alpha-quartz SiO2, pair made of the hydrogen interstitial and a silicon-site vacancy (H_i–V_Si), net spin 1 μB at charge -2 and 0 μB at charge -3, in a metastable form at charge -2 / HISS (remark: one charge is never the lowest (negative U); an unsure charge correction; such values missed their lab check) / emission width at 0 K (electron capture at charge -2) 0.69 eV / emission width at 0 K (hole capture at charge -3) 0.68 eV
baddeleyite-type HfO2, pair made of hafnium-site silicon and hafnium-site silicon (Si_Hf–Si_Hf), net spin 0 μB at charge -2 and 1 μB at charge -3, in a metastable form at charge -2 / HISS (remark: a lower electronic state was found; one charge is never the lowest (negative U); the pair isn't bound at some charges; one vibration describes it poorly; the host also self-traps holes; such values missed their lab check) / emission width at 0 K (hole capture at charge -3) 0.42 eV
3C-SiC [F-43m, cubic], silicon self-interstitial (Si_i), net spin 1 μB at charge +1 and 0 μB at charge 0 / DFT-HSE06 (remark: one charge is never the lowest (negative U); such values missed their lab check) / emission width at 0 K (electron capture at charge +1) 0.33 eV / emission width at 0 K (hole capture at charge 0) 0.34 eV
w-AlN, pair made of a nitrogen-site vacancy and aluminum-site calcium (V_N–Ca_Al), net spin 0 μB at charge 0 and 1 μB at charge -1 / DFT-HSE06 (remark: such values missed their lab check) / emission width at 0 K (hole capture at charge -1) 0.53 eV
alpha-Al2O3, tantalum interstitial (Ta_i), net spin 2 μB at charge -1 and 1 μB at charge -2, in a metastable form at charge -1 / DD-r²SCAN (remark: one charge is never the lowest (negative U); such values missed their lab check) / emission width at 0 K (electron capture at charge -1) 0.65 eV / emission width at 0 K (hole capture at charge -2) 0.66 eV
hexagonal La2O3 [P-3m1], N on O's site, net spin 1 μB at charge 0 and 0 μB at charge -1 / DFT-r2SCAN (remark: the host also self-traps holes; such values missed their lab check) / emission width at 0 K (hole capture at charge -1) 0.41 eV
diamond cubic Si [Fd-3m, cubic], pair made of gallium at a substitutional site and gold at a substitutional site (Ga_Si–Au_Si), net spin 1 μB at charge -1 and 0 μB at charge -2 / DD-r²SCAN (remark: such values missed their lab check) / emission width at 0 K (hole capture at charge -2) 0.11 eV
wurtzite GaN [P63mc, hexagonal], pair made of the hydrogen interstitial and nitrogen-site phosphorus (H_i–P_N), net spin 1 μB at charge 0 and 0 μB at charge -1, in a metastable form at charge -1 / DFT-HSE06 (remark: one charge is never the lowest (negative U); such values missed their lab check) / emission width at 0 K (hole capture at charge -1) 0.45 eV
ordered Hf0.5Zr0.5O2 [Pc, monoclinic], hafnium-site rhodium (Rh_Hf), net spin 1 μB at charge -2 and 0 μB at charge -3, in a metastable form at charge -2 / DFT-r2SCAN (remark: the host also self-traps holes; such values missed their lab check) / emission width at 0 K (hole capture at charge -3) 0.49 eV
monoclinic Ga2O3, gallium-site sodium (Na_Ga), on the Ga site with 6 O neighbours at a mean 2.00 Å, net spin 1 μB at charge -1 and 0 μB at charge -2 / HISS (remark: the host also self-traps holes; such values missed their lab check) / emission width at 0 K (hole capture at charge -2) 0.55 eV